formula; symmetry; theory; remark; near-Fermi-level density of states (DOS, window half-width ≈ 0.4 eV) [states/eV per atom]; DOS spin polarization near EF [%]; largest local spin magnetic moment μ_spin [Bohr magnetons]
Co2AlIn; P-3m1; r2SCAN; doubtful: the cells may be in different spin or electronic states, so their differences needn't come from the stated change; 0.463; -7.55; 1.015